Computed values

Calculations on HfAu₄ intermetallic (space group #87) with DFT (PBEsol) (remark: without LO-TO splitting) yield a highest zone-center phonon of 142 cm-1. With DFT (PBEsol), we obtain for Sc₅Ag₄Cd intermetallic (space group #123) (remark: without LO-TO splitting) a highest zone-center phonon of 225 cm-1.